Simulation summary

Compound; Symmetry; Method; Band centre from the valence band top (filled shells, As 4s) [eV]; Electrons per atom (filled shells, As 4p); Band centre from the valence band top (filled shells, As 4p) [eV]
tetragonal beryllium zinc tin arsenide (BeZnSn2As4); I-42m; r²SCAN; -10.93; 3.8; -2.86